DFT results

r²SCAN+rVV10 run on V(110) bonded to Sr-terminated SrHfO₃(101) finished: film–substrate separation = 2.35 angstrom
r²SCAN+rVV10 run on Ir(001) bonded to Sr-terminated SrZrO₃(010) finished: film–substrate separation = 2.27 angstrom